Simulation summary

Calculations on TaGa2Cu2Se5 (C2/m) with r2SCAN+rVV10 yield a magnetic moment per atom of 0.00 μ_B/atom.

With r2SCAN, we obtain for ordered K0.5Na0.5Ba0.5Sr0.5Ir3Ge3 (P4mm) a shear modulus μ of 37 GPa and a Young's modulus E of 91 GPa.